Computed values

tetragonal Pd6SbTe2 (No. 107), +1% biaxial strain parallel to (001) / HISS / volume: 19.1 Å³ per atom
hexagonal Hf4InC2Bi (No. 187) / DFT (r2SCAN) / reflectance at 589 nm: 48.50 % / refractive index at 589 nm: 2.735 / extinction coefficient at 589 nm: 2.701 / refractive index at 193 nm: 1.699 / extinction coefficient at 193 nm: 2.197